## Fe2SeTe (P3m1)
PW91 results
density of electronic states g(E) within roughly 0.2 eV on either side of the Fermi level: 1.355 states/eV per atom
mean carrier speed at the Fermi energy: 1.161 10⁵ m/s
maximum local spin moment: 2.668 μB